When Fe4Co5Pt in Cmmm (+1% uniaxial strain along [001]) is calculated with EAM (force field), the E(ε) − E(0) is 0.631 meV per atom and the uniaxial stress (tension positive) is 1.769 GPa.

When Cs2Al2SO3 in R-3m (+1.5% biaxial strain in the (0001) plane, other dimensions held) is calculated with PBE, the E(ε) − E(0) is 5.700 meV per atom and the average in-plane normal stress (+ tensile, − compressive) is 2.970 GPa.

When Ba₂HfZrO₆ in P4/mmm (+1.5% uniaxial deformation along [100]) is calculated with PBE, the E(ε) − E(0) is 2.304 meV per atom and the uniaxial stress (tension positive) is 3.439 GPa.

When Ta₂NbAsO₁₀ in Amm2 (+3% equibiaxial strain in (001), other strain components zero) is calculated with PBE (remark: doubtful), the E(ε) − E(0) is 17.61 meV per atom.

We ran PET-OMat-S (machine-learned potential) on In₂Ga₅P₇ in R3m ((0001) biaxial strain, ε = +1.5%) and found that its E(ε) − E(0) is 4.617 meV per atom and its average in-plane normal stress (+ tensile, − compressive) is 2.153 GPa.

When 4H-SiC ((0001) biaxial strain, ε = +1.2%) is calculated with r²SCAN, the E(ε) − E(0) is 5.579 meV per atom and the average in-plane normal stress (+ tensile, − compressive) is 7.080 GPa.

We ran PBE+D3(BJ) on 2H-WSe₂ in P6₃/mmc (+1.6% uniaxial deformation along [11̄00]) and found that its E(ε) − E(0) is 2.825 meV per atom and its uniaxial stress (tension positive) is 2.960 GPa.

When MgZnO2 in P3m1 (+3.6% biaxial strain in the (0001) plane, other dimensions held) is calculated with PBE, the E(ε) − E(0) is 26.12 meV per atom and the average in-plane normal stress (+ tensile, − compressive) is 8.988 GPa.

We ran MACE-MPA-0 (machine-learned potential) on TiNbO4 in I-4m2 (+1.12% shear strain between [100] and [001]) and found that its E(ε) − E(0) is 0.181 meV per atom and its shearing stress (τ) is 0.430 GPa.

When In₂GaAlN₄ in I4̄ ((001) biaxial strain, ε = -1.5%) is calculated with PBE+D3, the E(ε) − E(0) is 3.726 meV per atom and the average in-plane normal stress (+ tensile, − compressive) is -3.044 GPa.

We ran PBEsol on a nanosheet of Ba₃SnO₄ (uniaxially strained by +2% along a shortest lattice vector, transverse dimensions unchanged) and found that its E(ε) − E(0) is 1.221 meV per atom and its uniaxial stress (tension positive) is 0.562 N/m.

We ran PBEsol on Li5NCl2 in R-3m (+1.5% uniaxial strain along [1-100], other dimensions held) and found that its E(ε) − E(0) is 0.774 meV per atom and its uniaxial stress (tension positive) is 1.216 GPa.

When alpha-SnO in P4/nmm (+1.5% biaxial strain in the (001) plane) is calculated with LDA (remark: doubtful: it includes the strain energy of another functional's geometry), the E(ε) − E(0) is 15.17 meV per atom.

We ran PET-OMat-S+D3(BJ) (machine-learned potential) on β-Sn₃N₄ ((112̄0) biaxial strain, ε = +1%) and found that its E(ε) − E(0) is 1.637 meV per atom and its average in-plane normal stress (+ tensile, − compressive) is 1.544 GPa.

When Ru₃RhCo₂Al₆ in Cm (-3.6% equibiaxial strain in (001), other strain components zero) is calculated with PBE, the E(ε) − E(0) is 55.11 meV per atom and the average in-plane normal stress (+ tensile, − compressive) is -20.75 GPa.

We ran r²SCAN on In3GaSbP3 in R3m (-1% biaxial strain in the (0001) plane) and found that its E(ε) − E(0) is 2.210 meV per atom and its average in-plane normal stress (+ tensile, − compressive) is -1.355 GPa.

When HfNbO₄ in P4̄m2 (+3.6% uniaxial deformation along [001]) is calculated with PET-OMAD-S (machine-learned potential), the E(ε) − E(0) is 10.59 meV per atom and the uniaxial stress (tension positive) is 8.376 GPa.

When ZB GaAs (+2% uniaxial deformation along [111], cell otherwise fixed) is calculated with PBEsol, the E(ε) − E(0) is 3.627 meV per atom and the uniaxial stress (tension positive) is 2.714 GPa.

We ran PET-OMAD-S (machine-learned potential) on ScCu₂GaO₄ in P312 ((0001) biaxial strain, ε = -1.5%) and found that its E(ε) − E(0) is 3.897 meV per atom and its average in-plane normal stress (+ tensile, − compressive) is -3.665 GPa.

When HfZrN2 in P-6m2 (+1.6% biaxial strain in the (0001) plane) is calculated with PET-OMAD-S (machine-learned potential), the E(ε) − E(0) is 9.595 meV per atom and the average in-plane normal stress (+ tensile, − compressive) is 8.233 GPa.

We ran PBEsol on Na₄TiP₂O₉ in Cmme (-1% uniaxial deformation along [001]) and found that its E(ε) − E(0) is 0.314 meV per atom and its uniaxial stress (tension positive) is -0.790 GPa.

We ran PET-OMat-S (machine-learned potential) on Sr₃Au₂ in R3̄ (+3.38% [0001]/[112̄0] shear strain) and found that its E(ε) − E(0) is 1.290 meV per atom and its shearing stress (τ) is 0.365 GPa.

When CuTlSe₂ in I4̄2d ((110) biaxial strain, ε = -0.75%) is calculated with LDA, the E(ε) − E(0) is 0.932 meV per atom and the average in-plane normal stress (+ tensile, − compressive) is -0.761 GPa.

We ran MACE-MPA-0 (machine-learned potential) on Rb6ClBr5 in C2/m (+1% biaxial strain in the (100) plane, other dimensions held) and found that its E(ε) − E(0) is 0.877 meV per atom and its average in-plane normal stress (+ tensile, − compressive) is 0.380 GPa.

We ran PET-OMat-S (machine-learned potential) on NiSi in Pmmn (+1.5% equibiaxial strain in (001), other strain components zero) and found that its E(ε) − E(0) is 5.767 meV per atom and its average in-plane normal stress (+ tensile, − compressive) is 5.089 GPa.

When ordered Ge₀.₅Si₂.₅N₄ in I4̄ ((100) biaxial strain, ε = +1.5%) is calculated with GFN1-xTB (tight binding), the E(ε) − E(0) is 4.154 meV per atom and the average in-plane normal stress (+ tensile, − compressive) is 4.144 GPa.

When ReB₄ in Immm ((010) biaxial strain, ε = +0.75%) is calculated with MACE-MPA-0 (machine-learned potential), the E(ε) − E(0) is 1.809 meV per atom and the average in-plane normal stress (+ tensile, − compressive) is 4.560 GPa.

We ran LDA on In3GaSbAs3 in R3m (-0.5% biaxial strain in the (0001) plane) and found that its E(ε) − E(0) is 0.541 meV per atom and its average in-plane normal stress (+ tensile, − compressive) is -0.631 GPa.

We ran PBE on Al2CS in R3m (-3.6% biaxial strain in the (0001) plane, other dimensions held) and found that its E(ε) − E(0) is 38.62 meV per atom and its average in-plane normal stress (+ tensile, − compressive) is -11.83 GPa.

We ran LDA on ordered Sn₀.₂₅Ge₀.₇₅ in P3̄m1 ((0001) biaxial strain, ε = +1.6%) and found that its E(ε) − E(0) is 5.656 meV per atom and its average in-plane normal stress (+ tensile, − compressive) is 2.245 GPa.

When HfZr3O8 in Amm2 (+1.5% uniaxial strain along [010]) is calculated with PBE, the E(ε) − E(0) is 1.549 meV per atom and the uniaxial stress (tension positive) is 2.961 GPa.

We ran SevenNet-0 (machine-learned potential) on ordered GeS₀.₅Te₀.₅ in Cm (-2.4% uniaxial deformation along [100]) (remark: doubtful: it relaxed to a cell whose proportions differ from the given one's by over 8%) and found that its E(ε) − E(0) is 0.672 meV per atom and its uniaxial stress (tension positive) is -0.191 GPa.